DFT results

## orthorhombic Mg1 Nb2 S4 in Pnnm, (100) surface plane, outermost layer a half layer of MgNb2, subsurface 2 S, 2 S, MgNb2 and 2 S
DFT-r2SCAN results
WF: 4.00 eV

## cubic Ir2 Sr1 in Fd-3m, (311) surface plane, outermost layer Ir, subsurface Sr
DFT-r2SCAN results
WF: 3.67 eV

## orthorhombic Co1 Si1 Zr1 in Pnma, (100) surface plane, outermost layer Co, subsurface Si
DFT-r2SCAN results
WF: 4.84 eV

## cubic Mn1 Nb6 Rh1 in Pm-3, (110) surface plane, outermost layer 2 Nb, subsurface MnRh
DFT-r2SCAN results
WF: 3.74 eV